Calculated properties

When La2Ni3AgGa4 (No. 115) is calculated with r²SCAN, the closest Ni–Ga contact distance is 2.39 Å, the closest Ag–Ga contact distance is 2.54 Å and the closest La–Ga contact distance is 3.23 Å.

We ran r²SCAN+rVV10 on BaHgCdBr6 (P312) and found that its closest Cd–Br contact distance is 2.77 Å, its closest Hg–Br contact distance is 2.81 Å and its closest Ba–Br contact distance is 3.21 Å.